Calculated properties

HgPdCl6 in P-31c
functional: r²SCAN+rVV10
calculated energy band gap: 0.95 eV

orthorhombic NaTaO3 in Pnma
functional: DFT-r2SCAN
remark: without LO-TO splitting
highest phonon wavenumber at q = 0 (without LO–TO splitting): 949 1/cm

cubic caesium tin chloride
functional: the Wannier-Mott model (on r²SCAN's masses and permittivity)
Wannier-Mott exciton radius: 49.8 Å
Eb (Wannier-Mott): 0.028 eV

CuMg2IBr4 in P21/m, no. 11
functional: DFT-HSE06
calculated direct band gap: 3.24 eV